Calculated properties

Crystal & Symmetry & System & Method & Remark & Result \\
\hline
NbO$_{2}$ & P2$_{1}$/c & (001) face, 5.1 Å thick film & GGA-PBEsol & - & specific surface energy 0.95 J/m² \\
NiAgZn$_{4}$ & C2/m & (100) face, 8.6 Å thick film & GGA-PBEsol & - & specific surface energy 1.05 J/m² \\
CaZnPb & - & (10-10) film, about 12 Å thick, with Hg for the outermost Zn & HSE & - & theoretical band gap 0.00 eV \\
ZrTeSe$_{4}$ & C2/m & sheet, 2-layer slab & rev-vdW-DF2 & - & valence band maximum below the vacuum level 5.69 eV \\
Nb$_{4}$AlC$_{3}$ & P6$_{3}$/mmc & cadmium incorporated on the aluminum sublattice, 25% Cd doping & optB86b-vdW & - & density of states N(E) averaged over approximately E$_{F}$ ± 0.4 eV 0.319 states/eV per atom \\
AuAlS$_{2}$ & P2/c & neutral missing sulfur atom, 32 atoms per supercell, pure elements as reference & HSE & doubtful: it includes the strain energy of another functional's geometry & formation energy E$_{f}$ 1.79 eV \\
Ca$_{2}$IrPdZn & Imm2 & (100) face, 4.2 Å thick film & HSE & - & density of states N(E) averaged over approximately E$_{F}$ ± 0.2 eV 0.469 states/eV per atom \\
ZnGeH$_{6}$ & R-3 & copper incorporated on the zinc sublattice, 1 of 4 replaced & r²SCAN & - & unit-cell edge length a 4.708 angstrom; lattice parameter c 11.70 angstrom; doped-site bond distance d$_{avg}$, averaged over the 6 nearest neighbours 1.649 angstrom; volumetric strain based on volume per atom -7.076 % \\
1T-VSe2 & P-3m1 & - & r²SCAN+D3(BJ) & - & density of states N(E) averaged over approximately E$_{F}$ ± 0.4 eV 0.589 states/eV per atom; spin polarisation of the electronic states near the Fermi level 79.22 %; largest local magnetic moment (spin contribution) 1.370 Bohr magnetons \\
SrZn & Pnma & neutral missing zinc atom, 32-atom host supercell & r²SCAN+rVV10 & - & density of states N(E) averaged over approximately E$_{F}$ ± 0.4 eV 0.824 states/eV per atom \\
RuCo$_{3}$Ni$_{3}$ & R3m & - & GGA-PBEsol & - & unit-cell edge length a 2.505 angstrom; lattice parameter c 42.25 angstrom; ρ 9.848 g cm⁻³; mean distance to the closest neighbouring atom 2.450 angstrom; closest atom–atom distance 2.427 angstrom \\
La$_{5}$CoAu$_{2}$ & Pbam & (010) face, 18.6 Å thick film & r²SCAN+rVV10 & - & specific surface energy 1.01 J/m² \\
Ca$_{3}$Al$_{2}$Si$_{2}$ & Immm & (010) face, 8.9 Å thick film & r²SCAN+rVV10 & - & electron work function 3.41 eV \\
Pt$_{4}$Cu$_{3}$ & I4/mmm & (100) face, 5.4 Å thick film & GGA-PBEsol & - & density of states N(E) averaged over approximately E$_{F}$ ± 0.2 eV 1.033 states/eV per atom \\
TaGe2 & P3212 & Sb substituting for Ge, 1 in 18 & r²SCAN & - & unit-cell edge length a 5.002 angstrom; lattice parameter c 6.776 angstrom; doped-site bond distance d$_{avg}$, averaged over the 10 nearest neighbours 2.862 angstrom; volumetric strain based on volume per atom 1.757 % \\
Cd$_{3}$S$_{2}$Se & Immm & - & GGA-PBEsol & - & density of states N(E) averaged over approximately E$_{F}$ ± 0.4 eV 0.228 states/eV per atom \\